| Formula | Space group | System | Functional | Remark | Surface energy γ [J m-2] |
|---|---|---|---|---|---|
| Ti2VSi2Ge | Cmmm | (010) surface, 8.6 Å film | optB88-vdW | doubtful: it includes the strain energy of another functional's geometry | 1.3 |
| CdHg2Se2Te | Cmc21 | (110) surface, 13.2 Å film | PBEsol | - | 0.2 |
| CaAs | P-62m | (10-10) surface, 18.0 Å film | PBEsol | - | 0.9 |
| BaPdP(100) surface | I41md | 4.4 Å thin film | MACE-MPA-0 (machine-learned potential) | - | 0.7 |